Computed values

tetragonal rutile SnO2, In-In pair (In_Sn–In_Sn), charge 0, spin 1, about Cs symmetry, nucleus: O with 1 Sn at 2.13 Å and 2 In at 2.23 to 2.25 Å, with the most spin
functional: HSE06
principal ¹⁷O hyperfine value (smallest in size): 41.4 MHz
principal ¹⁷O hyperfine value (middle in size): 42.3 MHz
principal ¹⁷O hyperfine value (largest in size): -158 MHz
core-polarization part of the isotropic ¹⁷O hyperfine coupling: 57.2 MHz

HfZrO4 (Pc), Ti-Mg pair (Ti_Hf–Mg_Hf), polar orthorhombic phase, Hf and Zr in alternate (001) planes, charge -1, spin 1/2, about C1 symmetry, nucleus: O with 2 Hf at 2.02 to 2.21 Å and 1 Zr at 2.16 Å, 2.64 Å from the atom with the most spin
functional: HSE06
remark: this charge is never the stable one
principal ¹⁷O hyperfine value (smallest in size): -0.92 MHz
principal ¹⁷O hyperfine value (middle in size): -1.11 MHz
principal ¹⁷O hyperfine value (largest in size): -31.6 MHz
core-polarization part of the isotropic ¹⁷O hyperfine coupling: 8.46 MHz

rutile GeO2, vacancy-Si pair (V_Ge–Si_Ge), charge -2, spin 1, about C1 symmetry, nucleus: O with 3 Ge at 1.86 to 1.93 Å, 2.56 Å from the atom with the most spin
functional: HSE06
principal ¹⁷O hyperfine value (smallest in size): -0.14 MHz
principal ¹⁷O hyperfine value (middle in size): -0.56 MHz
principal ¹⁷O hyperfine value (largest in size): -6.98 MHz
core-polarization part of the isotropic ¹⁷O hyperfine coupling: 1.69 MHz

ferroelectric orthorhombic HfO2, H-Y pair (H_i–Y_Hf), charge +1, spin 1/2, about C1 symmetry, nucleus: O with 2 Hf at 2.10 to 2.15 Å, 1 O at 2.36 Å and 1 Y at 2.39 Å, with the most spin
functional: HSE06
remark: the electron may be partly the host's own
principal ¹⁷O hyperfine value (smallest in size): 48.4 MHz
principal ¹⁷O hyperfine value (middle in size): 49.8 MHz
principal ¹⁷O hyperfine value (largest in size): -249 MHz
core-polarization part of the isotropic ¹⁷O hyperfine coupling: 85.1 MHz

monoclinic ZrO2, Ti-F pair (Ti_Zr–F_O), charge 0, spin 1/2, on the O site with 3 Zr at a mean 2.09 Å, about C1 symmetry, nucleus: O with 1 Ti at 2.08 Å and 3 Zr at 2.14 to 2.24 Å, 2.08 Å from the atom with the most spin
functional: HSE06
principal ¹⁷O hyperfine value (smallest in size): 4.36 MHz
principal ¹⁷O hyperfine value (middle in size): -4.44 MHz
principal ¹⁷O hyperfine value (largest in size): 5.63 MHz
core-polarization part of the isotropic ¹⁷O hyperfine coupling: 0.84 MHz

theta-Al2O3 (C2/m), Si on Al's site next to Si on Al's site, charge -1, spin 1/2, on the Al site with 4 O at a mean 1.77 Å and the Al site with 6 O at a mean 1.93 Å, about Cs symmetry, nucleus: O with 3 Al at 1.77 to 1.82 Å, 3.25 Å from the atom with the most spin
functional: HSE06
remark: this charge is never the stable one
principal ¹⁷O hyperfine value (smallest in size): -60.0 MHz
principal ¹⁷O hyperfine value (middle in size): -60.5 MHz
principal ¹⁷O hyperfine value (largest in size): -83.3 MHz
core-polarization part of the isotropic ¹⁷O hyperfine coupling: 4.87 MHz

HfSiO4 (I4_1/amd), Fe replacing Hf (Fe_Hf), charge -1, spin 5/2, about D2d symmetry, nucleus: O with 1 Si at 1.63 Å and 2 Hf at 2.12 to 2.27 Å, 4.49 Å from the atom with the most spin, mean of 4 alike
functional: HSE06
principal ¹⁷O hyperfine value (smallest in size): -0.15 MHz
principal ¹⁷O hyperfine value (middle in size): -0.18 MHz
principal ¹⁷O hyperfine value (largest in size): -0.91 MHz
core-polarization part of the isotropic ¹⁷O hyperfine coupling: 0.12 MHz

beta-Ga2O3 (C2/m), C on O's site next to Mg on Ga's site, charge +2, spin 1/2, on the O site with 3 Ga at a mean 1.91 Å and the Ga site with 6 O at a mean 2.00 Å, about C1 symmetry, nucleus: O with 1 C at 1.40 Å and 2 Ga at 1.95 to 2.05 Å, 1.4 Å from the atom with the most spin
functional: HSE06
principal ¹⁷O hyperfine value (smallest in size): -6.23 MHz
principal ¹⁷O hyperfine value (middle in size): -8.72 MHz
principal ¹⁷O hyperfine value (largest in size): -58.5 MHz
core-polarization part of the isotropic ¹⁷O hyperfine coupling: 11.8 MHz

ZnO, Te replacing O (Te_O), charge +1, spin 1/2, about C1 symmetry, nucleus: O with 4 Zn at 1.94 to 2.00 Å, 3.37 Å from the atom with the most spin
functional: HSE06
principal ¹⁷O hyperfine value (smallest in size): -9.08 MHz
principal ¹⁷O hyperfine value (middle in size): -9.18 MHz
principal ¹⁷O hyperfine value (largest in size): -37.6 MHz
core-polarization part of the isotropic ¹⁷O hyperfine coupling: 8.10 MHz

alpha-quartz SiO2 (P3221), As on Si's site next to Zr on Si's site, charge 0, spin 1/2, about C1 symmetry, nucleus: O with 1 Si at 1.63 Å and 1 As at 1.75 Å, 1.75 Å from the atom with the most spin
functional: HSE06
remark: this charge is never the stable one
principal ¹⁷O hyperfine value (smallest in size): -28.6 MHz
principal ¹⁷O hyperfine value (middle in size): -28.8 MHz
principal ¹⁷O hyperfine value (largest in size): -57.9 MHz
core-polarization part of the isotropic ¹⁷O hyperfine coupling: 6.86 MHz

bixbyite In2O3, Sn-C pair (Sn_In–C_O), charge 0, spin 1/2, on the In site with 6 O at a mean 2.18 Å, about C1 symmetry, nucleus: O with 4 In at 2.12 to 2.32 Å, 2.98 Å from the atom with the most spin
functional: HSE06
principal ¹⁷O hyperfine value (smallest in size): -11.0 MHz
principal ¹⁷O hyperfine value (middle in size): -11.9 MHz
principal ¹⁷O hyperfine value (largest in size): -36.2 MHz
core-polarization part of the isotropic ¹⁷O hyperfine coupling: 6.41 MHz

hexagonal La2O3 (P-3m1), Ge on La's site next to Si on La's site, charge -1, spin 1/2, about C1 symmetry, nucleus: O with 1 Ge at 1.91 Å and 3 La at 2.42 to 2.50 Å, 1.91 Å from the atom with the most spin
functional: HSE06
remark: this charge is never the stable one
principal ¹⁷O hyperfine value (smallest in size): 2.96 MHz
principal ¹⁷O hyperfine value (middle in size): 3.27 MHz
principal ¹⁷O hyperfine value (largest in size): -19.8 MHz
core-polarization part of the isotropic ¹⁷O hyperfine coupling: 5.73 MHz